First-principles data

With HSE06, we obtain for a Ga atom (bonded to 4 N at 1.84 to 1.96 Å; 1.8 Å from the defect's centre; 1.5 Å into the GaN from the interface at the N face (000-1) of GaN) at an N dangling bond (backed by three Ga) (charge -1; 0.9 Å into the GaN from the interface at the N face (000-1) of GaN) in a stack of Si3N4 on the polar planes of GaN (remark: one small model of the interface) a gallium partial atomic charge (IAO scheme, ground state) of 0.83 e.

Calculations on a Ga atom (bonded to 3 N at 1.95 to 2.00 Å; 1.9 Å from the defect's centre; 6.1 Å into the GaN from the interface at the Ga face (0001) of GaN) at an N vacancy (charge 0; spin moment 1 μB; 6.2 Å into the GaN from the interface at the N face (000-1) of GaN) in a stack of pseudomorphic Al0.25Ga0.75N/GaN(0001) with HSE06 (remark: one small model of the interface; the alloy is an ordered stand-in) yield a gallium partial atomic charge (IAO scheme, ground state) of 0.62 e.

Calculations on a Ga atom (bonded to 3 O at 1.76 to 2.05 Å and 1 N at 1.96 Å; 1.8 Å from the defect's centre; 1.4 Å into the amorphous SiO2 from the interface at the N face (000-1) of GaN) at an O vacancy (charge +2; 1.7 Å into the amorphous SiO2 from the interface at the N face (000-1) of GaN) in a stack of SiO2 on the polar planes of GaN with HSE06 (remark: one small model of the interface; atoms move off their sites) yield a gallium partial atomic charge (IAO scheme, ground state) of 1.07 e.

With HSE06, we obtain for a Ga atom (bonded to 5 O at 1.87 to 2.04 Å; bonded to the added O; 3.0 Å into the amorphous InGaZnO4 from the interface) at interstitial O (charge -2; 1.8 Å into the amorphous InGaZnO4 from the interface) in a stack of non-crystalline SiO2 layer over a non-crystalline InGaZnO4 underlayer (remark: one small model of the interface; includes a wider rearrangement of the stack) a gallium partial atomic charge (IAO scheme, ground state) of 0.96 e.